DFT results

Within HSE, Zr replacing Mg in magnesium monoxide (total spin moment of 1 μB in the +1 charge state and 2 μB in the 0 charge state) (remark: from an extrapolated curve; such barriers missed their lab check, and real ones can be far lower) is found to have an electron capture barrier E_b (classical, CCD, initial charge state q = +1) of 0.07 eV and a non-radiative electron-capture barrier by Marcus theory, starting from charge state +1 of 0.07 eV. Within GGA-PBEsol, polar orthorhombic (Pca21) HfO2 with Y on 6.25% of the cation sites and compensating vacancies on 1.56% of the O sites ((111) film at +3% biaxial strain, one quasi-random Hf30Y2O63 cell, uniform polarization reversal with oxygen crossing the cation planes, through Pbcm) (remark: the same calculation in r2SCAN+rVV10 missed its lab check; real films switch at far lower fields) is found to have an intrinsic E_c from the steepest slope of the path (forward) of 20.6 MV/cm and an E_c,int from the path's maximum slope, backward direction of 19.2 MV/cm. Within TASK on r2SCAN geometries, the R3m phase of InGaZnO4 with lead impurities occupying 6.25% of the gallium lattice sites (7.7×10²⁰ per cm³) (layered Ga/Zn ordering, periodically repeated neutral impurities, r2SCAN lattice of the pure host crystal, spin-orbit coupling not included) (remark: not checked against measurements) is found to have a theoretical mean energy of the majority-spin in-gap impurity band above the valence band maximum of 1.50 eV, a theoretical lower edge of the majority-spin in-gap impurity band relative to the VBM of 1.36 eV, a theoretical in-gap IB maximum, E_max − E_v (majority spin) of 1.53 eV, an occupied fraction of the impurity-derived majority-spin gap states of 100 %, a weight of the majority-spin in-gap impurity states on the Pb site of 35 % and a projection of the spin-up (majority) in-gap impurity band onto the atoms adjacent to Pb of 49 %. Within LDA on r2SCAN+rVV10 geometries, a Pca2_1 ZrO2 (111) slab in vacuum (10 cation layers) (P ∥ c, F⁻(ads) on the P+ face and substitutional F_O on the P− face, 1 of each per 46 Å² cell) (remark: not checked against measurements; the bare film is only metastable) is found to have a reaction energy per pair of surface charges added to the bare film, consuming HF and releasing H2O (negative = favorable) of -4.224 eV.